B3LYP-D4/C-PCM gives the aqueous cleavage of the Si-Si bond of SiH2(SiH3)-SiH3 (a cluster model of silicon) by HF (2 further explicit waters, etchant at 1 mol/L, associative path) (remark: this method missed its lab check) a Gibbs energy rise at 25 °C (between the two points that set ωB97M-V's barrier) of 145.2 kJ/mol.

B3LYP-D4/C-PCM gives the wet-etch step in which aqueous OH⁻ breaks the Ga-N bond of the GaN cluster model GaF2(H2O)-NHGa(OH)2(H2O) (1 M etchant, +3 explicit H2O, hydrolytic cleavage) (remark: this method missed its lab check; the metal has fewer neighbors than in many solids, so may react far more easily than its film; the metal may hold too few waters; ωB97M-V's barriers on metals are below measured ones; forms with a further bridge, which can be much lower, were left out) a Gibbs energy rise at 25 °C (between the two points that set ωB97M-V's barrier) of 52.7 kJ/mol.

B3LYP-D4/C-PCM gives the wet-etch step in which aqueous OH⁻ breaks the W-O bond of the WO3 cluster model WO2(OH)-OWO2OH (1 M etchant, +6 explicit H2O, hydrolytic cleavage) (remark: this method missed its lab check; the metal has fewer neighbors than in many solids, so may react far more easily than its film; the metal may hold too few waters; ωB97M-V's barriers on metals are below measured ones; forms with a further bridge, which can be much lower, were left out) a Gibbs energy rise at 25 °C (between the two points that set ωB97M-V's barrier) of 49.0 kJ/mol.

B3LYP-D4/C-PCM gives HF2⁻-mediated Si–Si scission of SiH3-SiH3 (a cluster representing silicon) in aqueous medium (4 additional explicit water molecules, 1 M etchant, associative mechanism) (remark: this method missed its lab check) a Gibbs energy rise at 25 °C (between the two points that set ωB97M-V's barrier) of 107.0 kJ/mol.

B3LYP-D4/C-PCM gives rupture of the silicon–oxygen bond of the low-k organosilicate model compound Si(CH3)2(OH)-OSi(OH)3 by the H2F3⁻ anion in an aqueous medium (3 additional explicit water molecules, 1 M etchant, associative mechanism) (remark: this method missed its lab check) a Gibbs energy rise at 25 °C (between the two points that set ωB97M-V's barrier) of 84.9 kJ/mol.

B3LYP-D4/C-PCM gives the cleavage of the Sc–O bond by HF in water for the Sc(OH)2(H2O)-OSc(OH)2(H2O) cluster model of Sc2O3 (pathway with the entering group first bound to the metal, at 1 M etchant with 3 more explicit waters) (remark: this method missed its lab check; the metal has fewer neighbors than in many solids, so may react far more easily than its film; the metal may hold too few waters; ωB97M-V's barriers on metals are below measured ones; forms with a further bridge, which can be much lower, were left out) a Gibbs energy rise at 25 °C (between the two points that set ωB97M-V's barrier) of 34.4 kJ/mol.

B3LYP-D4/C-PCM gives the aqueous cleavage of the Ge-Ge bond of Ge(OH)F2-GeH3 (a cluster model of germanium) by HF2⁻ (3 further explicit waters, etchant at 1 mol/L, associative path) (remark: this method missed its lab check; B3LYP-D4 and ωB97M-V disagree, so the saddle may be misplaced; ωB97M-V's barriers for Ge and SiGe are far above those from measured etch rates) a Gibbs energy rise at 25 °C (between the two points that set ωB97M-V's barrier) of 172.1 kJ/mol.

B3LYP-D4/C-PCM gives the aqueous cleavage of the Ge-Ge bond of Ge(OH)2F-GeH3 (a cluster model of germanium) by HF2⁻ (3 further explicit waters, etchant at 1 mol/L, associative path) (remark: this method missed its lab check; B3LYP-D4 and ωB97M-V disagree, so the saddle may be misplaced; ωB97M-V's barriers for Ge and SiGe are far above those from measured etch rates) a Gibbs energy rise at 25 °C (between the two points that set ωB97M-V's barrier) of 172.7 kJ/mol.

B3LYP-D4/C-PCM predicts that the aqueous reaction in which F⁻ breaks the Ge-Ge bond of the Ge model cluster Ge(GeH3)(OH)F-GeH3 (3 additional explicit water molecules, 1 M etchant, associative mechanism) (remark: this method missed its lab check; ωB97M-V's barriers for Ge and SiGe are far above those from measured etch rates) has a Gibbs energy rise at 25 °C (between the two points that set ωB97M-V's barrier) of 150.8 kJ/mol.

B3LYP-D4/C-PCM gives the cleavage of the Ti–O bond by HF in water for the Ti(OH)F2-OTi(OH)3 cluster model of TiO2 (pathway with the entering group first bound to the metal, at 1 M etchant with 3 more explicit waters) (remark: this method missed its lab check; rough, as its top isn't a saddle; the metal has fewer neighbors than in many solids, so may react far more easily than its film; the metal may hold too few waters; ωB97M-V's barriers on metals are below measured ones; forms with a further bridge, which can be much lower, were left out) a Gibbs energy rise at 25 °C (between the two points that set ωB97M-V's barrier) of 46.7 kJ/mol.

B3LYP-D4/C-PCM gives Si–O bond cleavage in SiF3-OSi(OH)3 (a cluster model of SiO2) by F⁻ in aqueous solution (no explicit water beyond the model, etchant concentration 1 mol·L⁻¹, associative mechanism) (remark: this method missed its lab check; rough, as its top isn't a saddle; with so few waters the barrier may be far off) a Gibbs energy rise at 25 °C (between the two points that set ωB97M-V's barrier) of 150.5 kJ/mol.

B3LYP-D4/C-PCM gives Si–Si bond scission by OH⁻ in water for the silicon model cluster SiH(SiH3)F–SiH3 (3 additional explicit water molecules, 1 M etchant, associative mechanism) (remark: this method missed its lab check) a Gibbs energy rise at 25 °C (between the two points that set ωB97M-V's barrier) of 33.7 kJ/mol.

B3LYP-D4/C-PCM gives the breaking of the Si-N bond by H2F3⁻(aq) in SiN_x modeled as the cluster Si(NHSiH3)2(NH2)-NH2 (3 additional explicit water molecules, 1 M etchant, associative mechanism) (remark: this method missed its lab check; another path, with a much lower barrier, may be taken instead; a deeper minimum may come first, from which it would be higher; ωB97M-V's Si-N barriers are far below those from measured etch rates) a Gibbs energy rise at 25 °C (between the two points that set ωB97M-V's barrier) of 20.9 kJ/mol.

B3LYP-D4/C-PCM gives the neutral hydrolysis of the Si-O bond in the silicon oxynitride cluster model Si(OH)3-OSi(NH2)3 in water (extra explicit H2O: 3, medium: pure water, mechanism: associative) (remark: this method missed its lab check) a Gibbs energy rise at 25 °C (between the two points that set ωB97M-V's barrier) of 71.5 kJ/mol.

B3LYP-D4/C-PCM predicts that the cleavage of the Ge–Ge bond in the Ge cluster model GeH2(GeH3)-GeH3 by aqueous OH⁻ (2 extra explicit H2O, [etchant] = 1 M, direct route, no adduct) (remark: this method missed its lab check; ωB97M-V's barriers for Ge and SiGe are far above those from measured etch rates) has a Gibbs energy rise at 25 °C (between the two points that set ωB97M-V's barrier) of 96.7 kJ/mol.

B3LYP-D4/C-PCM predicts that Si–N bond cleavage in the silicon nitride cluster model Si(NH2)F2-NHSiH3 by HF with H3PO4 in aqueous solution (3 extra explicit H2O, [preassociated etchant] = 1 M, associative mechanism) (remark: this method missed its lab check; probably overstates the barrier, as another protonated group would leave first; ωB97M-V's Si-N barriers are far below those from measured etch rates) has a Gibbs energy rise at 25 °C (between the two points that set ωB97M-V's barrier) of 87.7 kJ/mol.